Computed values

We ran DFT-PBE on CoIrPt4Ni2Si8 in Cm and found that its enthalpy of formation is -0.62 eV atom⁻¹. We ran DFT (LDA) on a sheet of SnGeCr4Si2Se12 and found that its theoretical energy gap is 0.78 eV.